DFT results

Q: What does r²SCAN+rVV10 give for MgAl2Cl8 (C2/c)?
A: The gap slope with pressure is 13.5 meV/GPa, the theoretical gap slope with log volume is -0.14 eV, the theoretical least direct gap slope with log volume is 0.23 eV and the hydrostatic bulk modulus is 10.7 GPa.

Task: estimate the DFT (r2SCAN) result for LiNbO3-type ZnSnO3.
Answer: gap slope with pressure 35.6 meV/GPa, theoretical gap slope with log volume -6.88 eV, theoretical least direct gap slope with log volume -6.88 eV and hydrostatic bulk modulus 193 GPa

Task: estimate the DFT (r2SCAN) result for AuAlCr4S8 (F-43m, No. 216).
Answer: gap slope with pressure -26.8 meV/GPa, theoretical gap slope with log volume 2.61 eV, theoretical least direct gap slope with log volume 2.28 eV, log moment slope with log volume 0.43 and hydrostatic bulk modulus 97.4 GPa

Task: estimate the r²SCAN+rVV10 result for LaI3 (Cmcm, No. 63).
Answer: gap slope with pressure -171 meV/GPa, theoretical gap slope with log volume 3.11 eV, theoretical least direct gap slope with log volume 1.79 eV and hydrostatic bulk modulus 18.2 GPa

Q: What does DFT (r2SCAN) give for MgZnSnO4 (Imma, No. 74)?
A: The gap slope with pressure is 32.9 meV/GPa, the theoretical gap slope with log volume is -5.07 eV, the theoretical least direct gap slope with log volume is -4.94 eV and the hydrostatic bulk modulus is 154 GPa.

Task: estimate the r²SCAN+U result for Ba3Fe2PtO9 (P63mc).
Answer: gap slope with pressure 9.8 meV/GPa, theoretical gap slope with log volume -1.24 eV, theoretical least direct gap slope with log volume -1.24 eV, log moment slope with log volume 0.50 and hydrostatic bulk modulus 127 GPa

Q: What does DFT (r2SCAN) give for Ba5Ho8Zn4O21 (I4/m) (remark: 4f levels left out)?
A: The gap slope with pressure is 0.4 meV/GPa, the theoretical gap slope with log volume is -0.06 eV, the theoretical least direct gap slope with log volume is -0.20 eV and the hydrostatic bulk modulus is 135 GPa.

Task: estimate the DFT (r2SCAN) result for elpasolite-type (NH4)2NaInF6.
Answer: gap slope with pressure 90.1 meV/GPa, theoretical gap slope with log volume -4.57 eV, theoretical least direct gap slope with log volume -4.80 eV and hydrostatic bulk modulus 50.8 GPa